Calculated properties

AgMgGaSe3 in Cm, (010) facet
functional: r2SCAN meta-GGA
surface energy: 0.34 J/m²

Pt9Ag17Si in R3m
functional: r2SCAN meta-GGA
bulk modulus: 141 GPa